CsNaLiBr$_3$ in Cmcm, #63; r²SCAN+rVV10; energy separation between the two highest valence bands: 0.00 eV
Na6Ca3P4S16 in R3m; DFT (r2SCAN); energy separation between the two highest valence bands: 0.00 eV
O6 Pa1 Ra2 Sc1 in Fm-3m; DFT (r2SCAN); energy separation between the two highest valence bands: 0.00 eV
CsHO8P2Zn2 in #64; DFT (r2SCAN); energy separation between the two highest valence bands: 0.00 eV